Calculated properties

Ni8O7 (R-3m)
functional: r²SCAN
formation energy: -1.01 eV per atom

cubic Ge2K2O3 (#199)
functional: r²SCAN
calculated least direct gap: 2.02 eV

triclinic Lu15O48PbTcW7 (#1)
functional: r²SCANh
formation energy: -3.12 eV per atom

V2W2O11 (P-1)
functional: r²SCAN+D4
formation energy: -2.40 eV per atom

LiAgSiS3 (P21/c)
functional: HSE06
calculated least direct gap: 3.48 eV

rhombohedral Ca7Ge2S6 (#166), neutral vacant S site (VS), S-rich
functional: r²SCAN+rVV10
formation energy: 5.37 eV

orthorhombic LiO3Pa (#63)
functional: r²SCAN
density: 8.26 g/cm³
energy above competing phases: -37 meV/atom
cohesive energy: 6.71 eV/atom

Na2AuAs (Cmcm)
functional: r²SCAN+rVV10
formation energy: -0.56 eV per atom

tetragonal Nb6O13Ra4 (#107)
functional: r²SCAN
bulk modulus: 153 GPa

orthorhombic B2CaCo (#62)
functional: r²SCAN
density: 4.35 g/cm³
energy above competing phases: 156 meV/atom
cohesive energy: 5.01 eV/atom
states at Fermi level: 0.05 per eV per atom

tetragonal Be3HgSe4 (#121)
functional: r²SCAN
electronic permittivity by r2SCAN: 6.67

triclinic CaNdNiO6Ta (#2), (011) surface
functional: HSE06, as a correction to r²SCAN+U
remark: about 1.7 eV more on a face of like energy; 4f levels left out
electron affinity by HSE06: 0.61 eV
ionisation energy by HSE06: 5.71 eV